Simulation summary

crystal; symmetry; method; density of states at the Fermi energy including spin-orbit interaction [per eV per atom]
Cu1 Ga2 La1 Pt1; P4/nmm; DFT-r2SCAN; 0.54